DFT results

paired Mg_Al and V_N at the 180° DW on (10-10) in wz-AlN, zigzag inversion domain boundary IDB*, charge state +2, defect at fractional coordinates (0.333, 0.667, 0) and (-0.333, 0.333, 0) of the non-polar parent cell, one defect per 93 Å² of wall
functional: HSE06 on r2SCAN+rVV10 geometries
remark: not checked against measurements; uncorrected for its images' field, which can attract the wall
binding energy of the defect to the domain wall, positive for attraction: 0.576 eV
defect energy offset between the two domains, magnitude: 0.000 eV

CH2CHCHCH2O* dissociation to CH2CHCCH2O* + H* at the (10-15) surface of ruthenium
functional: harmonic transition-state theory on RPBE//rev-vdW-DF2
base-10 logarithm of the forward reaction rate constant in s⁻¹ at 200 °C: 1.2
base-10 logarithm of the forward reaction rate constant in s⁻¹ at 300 °C: 3.2
base-10 logarithm of the forward reaction rate constant in s⁻¹ at 400 °C: 4.6
log₁₀(k_−1/s⁻¹), reverse step, per site with θ = 1 for each reacting adsorbate, T = 300 °C: 7.3

a parallel bilayer of BN in Ab Bc stacking, at -1% biaxial strain, sites lettered from the bottom, anions in capitals
functional: rev-vdW-DF2
remark: not checked against measurements
electrostatic potential of the top vacuum region relative to the bottom one: 127.1 mV
ω_shear (rigid layers): 34.3 1/cm
LB mode frequency (rigid-layer approximation): 85.8 1/cm
average electrostatic potential at the top-layer atoms relative to the bottom-layer atoms: 123.3 mV

gaseous ScOCl, name: chlorooxoscandium
functional: binary-encounter-Bethe (BEB) theory on Hartree-Fock orbitals with an ωB97M-V threshold
remark: not checked against measurements; Hartree-Fock's electronic state may differ from DFT's
peak total electron-impact ionisation cross-section: 8.55 Å²
electron energy at the ionization cross section maximum: 76 eV

fluorine-on-oxygen substitutional defect in amorphous indium-gallium-zinc oxide (In:Ga:Zn molar ratio of 2:3:1), at an O site with original Ga–O bonds of 1.86 and 2.06 Å and In–O bonds of 2.20 and 2.23 Å
functional: HISS
remark: a learned potential made the glass; not checked against measurements; one site in one model; includes a lasting rearrangement of the glass
transition level (+/−) below Ec: -0.01 eV

PdSi (Pnma), jump of one host Si atom into a neighboring Si vacancy, hop length 3.61 Å, hop vector (0.15, -0.5, -0.5) in units of the lattice vectors a, b, c
functional: DFT-r2SCAN
remark: not checked against measurements
saddle-point energy relative to the initial state: 1.09 eV

clean C54-TiSi2(001) surface, tricarbonyl(trimethylenemethane)ruthenium adsorbed on a full inhibitor layer of (dimethylamino)trimethylsilane (bound by SiMe3(NMe2) → SiC3H9* + C2H6N*; 1.3 per nm²), less one molecule per cell,, surface cell area 1.57 nm²
functional: r2SCAN+rVV10
remark: not checked against measurements; the adsorbed molecule has taken so much charge that it has all but reacted; the slab has a lower form
energy of molecular adsorption, with negative values meaning bound: -3.18 eV

amorphous oxide with a metal composition of In:Ga:Zn = 3:1:2, Ga atom (bonded to 4 O at 1.85 to 1.91 Å), quenched, defect-free, sample ID 3
functional: LAK on r2SCAN geometries
remark: such values missed their lab check; a learned potential made the glass; the sign means little, as η is near 1
⁷¹Ga C_Q: 12.6 MHz

gas-phase dissociative ionization e⁻ + HfCl3(SMe) → HfCl2(SMe) + Cl⁺ + 2 e⁻
functional: ωB97M-V//ωB97X-D3(BJ)
remark: not checked against measurements
0 K thermochemical threshold energy: 18.31 eV

CaPtGe (Pnma), r2SCAN-optimized geometry with lattice parameters b < a < c
functional: LAK
average carrier speed at the Fermi level: 6.08 ×10⁵ m/s

aqueous half-reaction [Cu(C4H5NO4)(H2O)3] + e⁻ ⇌ [Cu(C4H5NO4)(H2O)]⁻ + 2 H2O, ligand, in any protonation state: iminodiacetate
functional: PBE0-D3(BJ)/SMD//B3LYP-D4 with no outer waters and a literature proton hydration energy
remark: the same calculation in ωB97M-V/SMD missed its lab check; the method's mean absolute error on like measurements is 0.38 V
standard potential E° vs. SHE: -0.37 V

an N dangling bond (backed by three Ga) near the interface of Si3N4 on the polar faces of Al0.25Ga0.75N, 1.0 Å into the Al0.25Ga0.75N from interface 2, the N face, (000-1), of Al0.25Ga0.75N against Si3N4, Fermi level at the VBM of Al0.25Ga0.75N, against H2 molecules
functional: HISS
remark: one site in one model; not checked against measurements
formation energy starting from the H-saturated site, charge state q = 0: 2.56 eV
formation energy starting from the H-saturated site, charge state q = -1: 4.57 eV